Simulation summary

At the r²SCAN+rVV10, for the best-conducting or the mean polarisation level, KNa2Ni2N2 (space group P4/mbm) shows a photon energy at which the interband ε<sub>2</sub> reaches 1 for the best-conducting or the mean polarization of 4.43 eV and a lowest plasmon energy for the most conductive or the average polarisation of 3.88 eV.
According to HSE, K<sub>2</sub>NaPO<sub>4</sub> (space group I-42m) has a calculated energy gap of 5.46 eV.
At the r²SCAN level, Mg<sub>2</sub>FeRuB<sub>2</sub> (space group F222) shows a largest atomic magnetic moment of 1.49 μ_B, a magnetic polarization J of 0.00 T, an absolute DOS spin polarization at E<sub>F</sub> of 0.0 % and an energy of the lowest non-ferromagnetic order relative to the ferromagnetic state of -77 meV per magnetic atom.
At the GGA-PBEsol level, Li<sub>7</sub>Ba<sub>2</sub>Au (space group Amm2) shows a calculated energy gap of 0.00 eV.
According to r²SCAN, RbLiHfTe3 (space group Cmcm) (remark: without LO-TO splitting) has an ω<sub>max</sub>(Γ) of 386 1/cm.
According to r²SCAN, NaBiW<sub>2</sub>O<sub>8</sub> (space group I-4) has an ion-clamped dielectric constant of 4.52.
At the isotropic Eliashberg theory in r²SCAN level, SmIr<sub>3</sub>B<sub>2</sub> (space group P6/mmm) shows a T<sub>c</sub> (iso. Eliashberg, r2SCAN) of 4.7 K.
According to HSE, Sr<sub>3</sub>Ga<sub>2</sub>N<sub>4</sub> (space group Pnna) has a calculated energy gap of 2.76 eV.
According to HSE, Bi<sub>2</sub>S<sub>3</sub> (space group P6<sub>3</sub>mc) has a calculated E<sub>g</sub> (direct) of 1.36 eV. In the lab, Bi2S3 (Pnma) shows a smallest direct gap of 1.7 eV (electrodeposited film).
At the r²SCAN level, Mg<sub>2</sub>Pt<sub>3</sub>AlGe<sub>3</sub> (space group I-4m2) shows a formation enthalpy of -0.65 eV/atom.
At the r²SCAN level, Na2ThSb2 (space group P-3m1) shows a static relative permittivity of 20.7.
According to r²SCAN, NaCaNi<sub>2</sub>O<sub>4</sub> (space group P2/m) (remark: the magnetic order is undecided) has a largest atomic magnetic moment of 1.51 μ_B, a magnetic polarization J of 0.42 T, an absolute DOS spin polarization at E<sub>F</sub> of 100 % and an energy of the lowest non-ferromagnetic order relative to the ferromagnetic state of 4 meV per magnetic atom.
According to GGA-PBE, NaLi4 (space group I4/m) has a magnetization M of 0.00 μ_B/atom.
At the r²SCAN level, SrPt2Zn3 (space group P6/mmm) shows a ρ<sub>calc</sub> of 10.17 g/cm3, a cohesive energy E<sub>c</sub> of 3.59 eV/atom and a density of states at the Fermi level of 0.38 per eV per atom.
According to HSE, Mg4P2Te (space group I-4m2) has a calculated E<sub>g</sub> (direct) of 2.52 eV, a ρ<sub>calc</sub> of 2.71 g/cm3 and an energy relative to competing phases of 77 meV atom⁻¹.
According to r²SCAN, Pb<sub>2</sub>InSe<sub>2</sub>Br (space group Imm2) has a formation enthalpy of -0.64 eV/atom.
At the PBEsol, quasi-harmonic to first order level, Nd<sub>3</sub>Gd(BO<sub>3</sub>)<sub>4</sub> (space group Pm) shows a direction-averaged linear CTE at 300 K from PBEsol of 14.1 ppm/°C, an average α<sub>L</sub> (PBEsol, 300–1000 K) of 15.3 ppm/°C, a GGA-PBEsol mean Grüneisen coefficient at 300 K of 2.00 and a (∂P/∂T)_V at 300 K from PBEsol of 4.88 MPa/K.
According to r²SCAN, La<sub>2</sub>TiO<sub>3</sub>S<sub>2</sub> (space group Cm) has a magnetization M of 0.00 μ_B/atom.
At the r²SCAN level, LiBrF2 (space group C2) shows a magnetization M of 0.00 μ_B/atom.
At the r²SCAN level, Pb<sub>2</sub>SiO<sub>4</sub> (space group C2) shows a formation enthalpy of -2.00 eV/atom. Experimentally, Pb2SiO4 (phase not stated) has a formation enthalpy of -1363.1 kJ/mol (298 K).
According to r²SCAN+rVV10, Cs3Sc2Cl9 (space group R-3c) has a static relative permittivity of 6.2.
At the PBEsol, Reuss's bound at 300 K level, Zr<sub>3</sub>As<sub>2</sub> (space group Pnma) shows a bulk modulus in the Reuss approximation at 300 K calculated with the PBEsol functional of 132.9 GPa.
According to r²SCAN, ordered Rb<sub>0.75</sub>Na<sub>0.25</sub>F (space group R-3m) has a ρ<sub>calc</sub> of 3.78 g/cm3, an energy relative to competing phases of 53 meV atom⁻¹ and a cohesive energy E<sub>c</sub> of 3.69 eV/atom.
At the an optimally tuned hybrid (PBE-based) level, paratellurite (TeO<sub>2</sub>) shows a tuned short-range exact-exchange admixture of 22.8 % and a spatial spread of the Wannier orbital on which the hybrid functional is tuned of 1.03 Å².